Computed values

1. ZrW2 [Fd-3m]: PBE density of states within about 0.4 eV of the Fermi level 0.495 states/eV per atom
2. NiAs-type NiTe [P63/mmc], under +0.5% of biaxial strain in the (0001) plane: PBEsol density of states within about 0.4 eV of the Fermi level 0.620 states/eV per atom
3. Rh5 Ti3 [No. 55]: r2SCAN (remark: doubtful: the average over energy may be far from the value at the Fermi level itself, and can even change the other way) density of states within about 0.4 eV of the Fermi level 0.500 states/eV per atom
4. Nb1 P3 Ta1 W1 [No. 156], substitutional vanadium impurity at the Ta site, 1 out of 4: PBE density of states within about 0.4 eV of the Fermi level 0.363 states/eV per atom
5. ordered Sn$_{0.5}$Ge$_{0.5}$ [No. 44]: optB88-vdW density of states within about 0.4 eV of the Fermi level 0.132 states/eV per atom
6. YIn3N4 [Pm-3m], C substituting for N (next to 6 In), 6.25% C: PBE density of states within about 0.4 eV of the Fermi level 0.188 states/eV per atom
7. Si2CGe [P-4m2], Al substituting for Si (next to 4 C), 6.25% Al: LDA density of states within about 0.4 eV of the Fermi level 0.123 states/eV per atom
8. ordered Hf$_{0.75}$Zr$_{0.25}$N [No. 44]: LDA density of states within about 0.4 eV of the Fermi level 0.240 states/eV per atom
9. ordered Ta$_{0.4}$Nb$_{0.6}$N [No. 187], substitutional C impurity at the N site (next to 3 Nb and 3 Ta), 20% C substitution: PBEsol density of states within about 0.4 eV of the Fermi level 0.282 states/eV per atom
10. Nb$_2$CAs MAX phase [No. 194], neutral Nb-site vacancy, 32-atom supercell: rSCAN density of states within about 0.4 eV of the Fermi level 0.281 states/eV per atom
11. Hf1 S2 Se2 Sn1, substitutional Cl impurity at the S site in a sheet, 25% Cl substitution: r2SCAN density of states within about 0.4 eV of the Fermi level 0.177 states/eV per atom
12. Hf2 N6 Nb1 Ti3 [No. 12], substitutional C impurity at the N site (next to 3 Hf and 3 Ti), 8.33% C substitution: LAK (remark: doubtful: the cells may differ in a second way, such as a distortion that only some of them made, so their differences needn't come from the stated change) density of states within about 0.4 eV of the Fermi level 0.369 states/eV per atom
13. L12 Pd$_3$Pb: LDA (remark: doubtful) density of states within about 0.4 eV of the Fermi level 0.247 states/eV per atom
14. C1 N1 Ti2 [No. 44]: PBE (remark: doubtful) density of states within about 0.4 eV of the Fermi level 0.610 states/eV per atom
15. B2 IrAl: PBE (remark: doubtful) density of states within about 0.4 eV of the Fermi level 0.267 states/eV per atom
16. ordered LiMg$_{0.75}$Cd$_{0.25}$ [No. 166], substitutional Au impurity at the Mg site (14-fold site), 8.33% Au substitution: PBE (remark: doubtful: the cell isn't fully relaxed) density of states within about 0.4 eV of the Fermi level 0.357 states/eV per atom